Computed values

Formula  System  Theory  Remark  log10 of the first-order rate constant for reaction of the adsorbed species, in s⁻¹, at 250 °C
Si(100)-2×1:H, with a single H on every dimer atom  reaction Si-H* + SnCl4 → Si-SnCl3* + HCl, 1.18 nm² periodic slab, gas held at 10 Pa  transition-state theory on rev-vdW-DF2//r2SCAN+rVV10  this method missed its lab check on sticking probabilities; an approximate top, which may be no true saddle  2.9